Na₂MnO₂ (C2/c) / r²SCAN+U / m_e*: 0.41 mₑ